First-principles data

- C₁₇H₁₅PO₄ in P1: r²SCAN+D3(BJ) theoretical density 1.522 g/cc, mean nearest-neighbor separation 1.142 Å, unit-cell parameter a 5.482 Å, unit cell dimension b 7.689 Å, lattice constant c 8.445 Å, ⟨d⟩ from the P site to its 2 NNs 1.472 Å